Calculated properties

formula & space group & system & experimental value & functional & result \\
\hline
As2 Eu1 Mg2 & P-3m1 & - & - & DFT-PBE & calculated density 4.77 g/cm³; E_compound − E_competing phases -112 meV/atom; E_coh 3.14 eV/atom; Fermi-level density of states 0.21 per eV per atom \\
Cr3 Ga1 Mo1 Se8 & Cm & - & - & DFT-PBE & calculated density 5.98 g/cm³; E_compound − E_competing phases 55 meV/atom; E_coh 3.78 eV/atom \\
B2 Nd1 Re1 & Pnma & - & - & DFT-PBE & calculated density 10.79 g/cm³; E_compound − E_competing phases 76 meV/atom; Fermi-level density of states 0.16 per eV per atom \\
B4 Eu1 Mn1 & Cmmm & - & - & DFT (r2SCAN) & calculated density 6.85 g/cm³; E_coh 5.47 eV/atom; Fermi-level density of states 0.241 per eV per atom \\
Nb2P5 & C2/m & - & - & DFT (r2SCAN) & calculated density 5.03 g/cm³; E_compound − E_competing phases 13 meV/atom; E_coh 4.90 eV/atom; Fermi-level density of states 0.12 per eV per atom \\
Lu1 Rb1 Se2 & R-3m & - & - & r2SCAN+rVV10 & calculated density 5.98 g/cm³; E_compound − E_competing phases -189 meV/atom \\
LiCa2FeN2 & I-42m & - & - & DFT (r2SCAN) & calculated density 3.03 g/cm³; E_compound − E_competing phases 16 meV/atom; E_coh 4.08 eV/atom \\
CrIr3 & P63/mmc & no spin & - & DFT (r2SCAN) & calculated density 19.36 g/cm³; E_coh 6.38 eV/atom; Fermi-level density of states 0.78 per eV per atom \\
Fe1 O4 Sb1 & P2/c & - & Fe1 O4 Sb1 (rutile, P42/mnm): density = 6 g/cm³ (powder) & DFT (r2SCAN) & calculated density 6.13 g/cm³; E_coh 4.69 eV/atom \\
Mn2 O4 Pb1 & P2₁/m & - & - & r2SCAN+U+rVV10 & calculated density 7.60 g/cm³; E_compound − E_competing phases 88 meV/atom \\
Cd1 Cs1 Te3 Y1 & Cmcm & - & - & r2SCAN+rVV10 & calculated density 5.37 g/cm³; E_compound − E_competing phases -20 meV/atom; E_coh 3.64 eV/atom \\
Tl3TaS4 & I-43m & - & - & optB86b-vdW & calculated density 6.78 g/cm³; E_compound − E_competing phases -33 meV/atom \\
Nd1 Se1 Te2 & Cmcm & - & - & rev-vdW-DF2 & calculated density 6.84 g/cm³; E_compound − E_competing phases -16 meV/atom; Fermi-level density of states 0.18 per eV per atom \\
At6 K2 Ti1 & P4/mnc & - & - & r2SCAN+rVV10 & calculated density 6.17 g/cm³; E_compound − E_competing phases 10 meV/atom \\
B2 Ba2 O6 Pb1 & C2/m & - & - & DFT (r2SCAN) & calculated density 6.07 g/cm³; E_compound − E_competing phases 26 meV/atom; E_coh 5.94 eV/atom \\
F5 Li1 V1 & C2/c & - & - & r2SCAN+U & calculated density 2.97 g/cm³; E_compound − E_competing phases 14 meV/atom \\